Calculations on the reaction cyclo[C(CH3)(SiI3)CHCHCHCH]* → cyclo[C(CH3)(SiI2)CHCHCHCH]* + I* on Si-terminated ZrSi2(021) (axes c < a < b) with rev-vdW-DF2 (remark: this method missed its lab check) yield an activation barrier from the adsorbed reactant of 0.21 eV and an energy of the transition state relative to the gas-phase reactant of -1.06 eV.
With G0W0@ωB97X-D3(BJ)//ωB97X-D3(BJ), we obtain for gaseous RuMeF2 (name: difluoro(methyl)ruthenium) (remark: not checked against measurements) a binding energy of occupied level 19 (counted from the highest, with levels of like energy grouped) of 35.6 eV.
Calculations on Hf0.5Zr0.5O2 with the monoclinic P21/c structure and dual cation substitution by Ca (6.25%) and Ta (12.5%) (zero external stress, random alloy modelled by one Hf13Zr13Ta4Ca2O64 SQS) with r2SCAN+rVV10 yield a density of 8.013 g/cm³ and an effective polar phonon frequency of 342 cm-1.
Calculations on gaseous RuBr3 (name: ruthenium tribromide) with G0W0@ωB97X-D3(BJ)//ωB97X-D3(BJ) (remark: not checked against measurements) yield a binding energy of occupied level 7 (counted from the highest, with levels of like energy grouped) of 10.8 eV, a binding energy of occupied level 8 (counted from the highest, with levels of like energy grouped) of 11.2 eV, a binding energy of occupied level 9 (counted from the highest, with levels of like energy grouped) of 11.5 eV, a binding energy of occupied level 10 (counted from the highest, with levels of like energy grouped) of 11.6 eV, a binding energy of occupied level 11 (counted from the highest, with levels of like energy grouped) of 11.7 eV and a binding energy of occupied level 12 (counted from the highest, with levels of like energy grouped) of 12.0 eV.
With HISS, we obtain for a defect pair of a N-for-O substitution and a Sn-for-Ga substitution in monoclinic ZnGaInO4 [P2/m, monoclinic] (with an ordered cation distribution, O site with local environment 2 Ga + 2 Zn, mean neighbour distance 2.03 Å, net spin moment 1 μB when the charge is +1 and 0 μB when it is 0, in a metastable geometry when it is 0) (remark: such values missed their lab check) a relaxation energy (charge +1, from the geometry of charge 0) of 1.21 eV, a Huang Rhys factor (charge +1, from the geometry of charge 0) of 41, an effective phonon energy (charge +1, along the +1/0 configuration coordinate) of 25 meV, a relaxation energy (charge 0, from the geometry of charge +1) of 1.30 eV, a Huang Rhys factor (charge 0, from the geometry of charge +1) of 40 and an effective phonon energy (charge 0, along the +1/0 configuration coordinate) of 29 meV.
With ωB97X-D3(BJ), we obtain for gaseous NiHBr(CO)3 a dipole moment of 4.01 D.
With r2SCAN+rVV10//rev-vdW-DF2, we obtain for the reaction Rh(acac)(cod)* → Rh(cyclo[CH2CH2CHCHCH2CHCHCH])(acac)* + H* on Rh(111) precovered with 15.9 Zn per nm² (1.57 nm² cell, acac: acetylacetonate, cod: 1,5-cyclooctadiene) (remark: the same calculation in rev-vdW-DF2 missed its lab check on clean surfaces' barriers; the slab's lower magnetic state isn't used) an activation barrier from the adsorbed reactant of 1.48 eV and an energy of the transition state relative to the gas-phase reactant of 0.44 eV.
Calculations on Al on Ge's site next to Al on Ge's site in alpha-quartz GeO2 [P3121] (in its lowest form at each charge) with DD-r2SCAN (remark: the pair may not be bound; not checked against measurements) yield a lowest principal value of the elastic dipole (positive if it expands the crystal) (charge -2, Fermi level at the valence band top) of -0.5 eV, a middle principal value of the elastic dipole (positive if it expands the crystal) (charge -2, Fermi level at the valence band top) of 0.7 eV and a highest principal value of the elastic dipole (positive if it expands the crystal) (charge -2, Fermi level at the valence band top) of 1.3 eV.
With RPBE ΔSCF on r2SCAN+rVV10 geometries, we obtain for a Cl atom (in Cl3OW; bonded to W, and to 3 Mo of the surface) of reacted WOCl4 (split into Cl3OW (on Mo) and Cl (on Mo)) on Mo(110) (clean surface) (0.89 nm⁻² coverage) (remark: its lab check passed, but had no case like this; other products may be lower) a core-level Cl 2p3/2 binding energy (from the Fermi level, calibrated to one measured line) of 199.64 eV.
With DD-RSH-CAM, we obtain for interstitial Si in ScAl7N8 [Cm] (an ordered alloy) (remark: a lower state may be missing; not converged with the cell's size; this method missed its lab check) a transition level above valence band (0/-1) of 4.25 eV and a transition level below conduction band (0/-1) of 1.76 eV.
With LAK on r2SCAN geometries, we obtain for an O atom (bonded to 1 In and 2 Ga at 1.86 to 2.11 Å) in a-InGaZnO (In:Ga:Zn = 2:3:1) (pristine structure from quench run 3) (remark: such values missed their lab check; a learned potential made the glass) a quadrupole coupling C_Q of ¹⁷O of 5.54 MHz.
Calculations on La on Al's site next to Y on Al's site in alpha-Al2O3 [R-3c] (charge -1, spin 1/2, about C1 symmetry, nucleus: Y with 7 O at 2.08 to 3.04 Å, part of the defect and with the most spin) with hybrid DFT (HSE06) (remark: hardly checked against measurements for such a metal; the orbital term is left out, and may be large; the isotropic part lacks core polarization) yield an isotropic ⁸⁹Y hyperfine coupling a of -87.6 MHz and an axial ⁸⁹Y hyperfine coupling b (A∥ = a + 2b) of -7.45 MHz.
With HSE06 ΔSCF on r2SCAN+rVV10 geometries, we obtain for a Zn atom (in C2H5Zn; bonded to C, and to O of the surface) of the adsorbed product of the step ZnEt2 → ZnEt* + Et* on wurtzite (B4) ZnO with a bare (10-10) surface (0.75 nm⁻² coverage) (remark: its lab check passed, but had no case like this; the product may have lower forms) a core-level Zn 2p3/2 binding-energy shift (relative to the substrate's own line) of 1.49 eV.
With r2SCAN with HSE06 band edges, we obtain for a Mo interstitial defect in tetragonal ordered In0.5Al0.5P [P-4m2, tetragonal] (remark: a lower state may be missing; such peaks were too low in GaN) an emission peak if radiative (hole capture at charge 0) of 0.98 eV.
Calculations on the aqueous cleavage of the Si-C bond of Si(OH)2F-CH3 (a cluster model of a low-k organosilicate) by two HF (3 further explicit waters, etchant at 1 mol/L, its parts already together, associative path) with r2SCAN-D4/SMD//B3LYP-D4 (remark: this method missed its lab check) yield a Gibbs energy of the reactant complex relative to the separated reactants (25 °C) of 13.5 kJ/mol, a Gibbs energy of the first transition state relative to the separated reactants (Si-F forms, 25 °C) of 49.3 kJ/mol, a Gibbs energy of the first intermediate relative to the separated reactants (adduct, 25 °C) of 31.1 kJ/mol, a Gibbs energy of the second transition state relative to the separated reactants (Si-F forms and 2 H transfers, 25 °C) of 86.3 kJ/mol, a Gibbs energy of the second intermediate relative to the separated reactants (adduct, 25 °C) of 30.2 kJ/mol and a Gibbs energy of the third transition state relative to the separated reactants (Si-C breaks and H transfer, 25 °C) of 125.9 kJ/mol.
Calculations on a Mn-for-Zr substitution in monoclinic ZrO2 (charge 0, spin 3/2, about C1 symmetry, nucleus: Zr with 7 O at 2.06 to 2.28 Å, 3.3 Å from the atom with the most spin) with PBEsol on HSE06 geometries (remark: hardly checked against measurements for such a metal; the isotropic part lacks core polarization) yield an axial ⁹¹Zr hyperfine coupling b (A∥ = a + 2b) of -0.54 MHz.
With HSE06 ΔSCF on r2SCAN+rVV10 geometries, we obtain for a V atom (in C6H18N3V; bonded to 3 N, and to Si of the surface) of the adsorbed product of the step Si-H* + V(NMe2)4 → Si-V(NMe2)3* + HNMe2 on Si(100)-(2×1), with one H on each dimer atom (coverage 0.85 per nm²) (remark: not checked against measurements; the product may have lower forms; about the mean of a spin-split line; less sure for a transition metal in a compound) a core-level V 2p3/2 binding-energy shift (relative to V bonded to O and 3 Cl in gaseous VOCl3) of -6.47 eV.
With PBEsol ΔSCF on HSE06+D3(BJ) geometries, we obtain for a Mo atom (bonded to 5 S at 2.37 to 2.40 Å; 2.3 Å from the defect's centre; 3.0 Å into the monolayer MoS2 from the other interface) at an S vacancy (charge -2; spin moment 2 μB; 1.5 Å into the monolayer MoS2 from the interface) in a stack of a-HfO2 on monolayer MoS2 (remark: atoms' shifts narrowly missed their lab check; one small model of the interface; the mean of any spin-split line) a core-level Mo 3d binding-energy shift (relative to the same atom without the defect) of -1.30 eV.
Calculations on interstitial O near the Al2O3/In0.5Ga0.5As(001) interface, the In0.5Ga0.5As being As-terminated (8.6 Å into the In0.5Ga0.5As from interface 1, the upper As-terminated (001) face of In0.5Ga0.5As against Al2O3, bonded to 1 As + 1 Ga at charge 0, bonded to 2 Ga + 2 In at charge -2) with DFT (r2SCAN) (remark: one site in one model; shallow levels aren't counted) yield a stable charge across the gap of In0.5Ga0.5As of 0.00 e.
Calculations on the band of the antisymmetric C-H stretch of CH3 bonded to Al (2 modes per cell) at the reacting site after the step O-H* + AlMe3 → O-AlMe2* + CH4 on hydroxylated monoclinic HfO2(-111) with terminal and bridging OH densities of 2.3 and 2.3 nm⁻² respectively (1.3 nm² surface cell) with rev-vdW-DF2 (remark: not checked against measurements; the product may have lower forms) yield an infrared intensity (per cell, field normal to the surface) of 8.5 km/mol.
With harmonic transition-state theory on rev-vdW-DF2, we obtain for SiH2Cl2* → SiHCl2* + H* on Br-precovered, Si-terminated tetragonal WSi2(112) (6.4 Br/nm²) (supercell area of 1.24 nm²) (remark: this method missed its lab check on clean surfaces' barriers; the surface itself rearranges; an adsorbed state may be short-lived; the layer has a lower arrangement that the search missed; the barrier may be too high, as the path starts above the reactants' lowest state; the layer rearranges into a higher form than its reference, and a lower one may exist) a log10 of the forward rate constant in s⁻¹ (200 °C) of -5.3, a log10 of the forward rate constant in s⁻¹ (300 °C) of -2.3 and a log10 of the forward rate constant in s⁻¹ (400 °C) of -0.2.
Calculations on Os on Ga's site in wurtzite GaN [P63mc] (charge +2, spin 1/2, about Cs symmetry, nucleus: Ga with 4 N at 1.91 to 2.06 Å, 3.17 Å from the atom with the most spin, mean of 2 alike) with hybrid DFT (HSE06) (remark: the isotropic part lacks core polarization) yield an isotropic ⁶⁹Ga hyperfine coupling a of 47.9 MHz and an axial ⁶⁹Ga hyperfine coupling b (A∥ = a + 2b) of 6.55 MHz.
With harmonic transition-state theory on r2SCAN+rVV10//rev-vdW-DF2, we obtain for the reaction Ir(EtCp)(chd)* → Ir(cyclo[CH2CHCHCHCHCH])(EtCp)* + H* on Ir(211) precovered with 7.7 CO per nm² (1.82 nm² cell, chd: 1,3-cyclohexadiene) (remark: the same calculation in rev-vdW-DF2 missed its lab check on clean surfaces' barriers; an adsorbate's ring lies on the surface, and has nearly left its metal; may be too fast, as any rise to the separated fragments isn't counted) a log10 of the forward rate constant in s⁻¹ (200 °C) of 9.2, a log10 of the forward rate constant in s⁻¹ (300 °C) of 9.9 and a log10 of the forward rate constant in s⁻¹ (400 °C) of 10.3.
Calculations on an O atom (bonded to 4 Al at 1.82 to 2.16 Å; 2.8 Å into the amorphous Al2O3 from the electrode's outer plane) in a stack of a-Al2O3 with Pt(111) top and bottom electrodes with PBEsol ΔSCF on r2SCAN geometries (remark: atoms' shifts narrowly missed their lab check; one small model of the interface; the oxide's binding energies are probably too high) yield a core-level O 1s binding energy (from the Fermi level, calibrated to one measured line) of 530.52 eV.